Computed values

Formula & Space group & System & Functional & Result \\
\hline
Ti4VCN4 & Immm & - & PBEsol & volume 9.2 Å³ per atom \\
LiNiCdIn & F-43m & (110) surface, 4.5 Å film & PBEsol & density of states within about 0.2 eV of the Fermi energy 0.643 states/eV per atom \\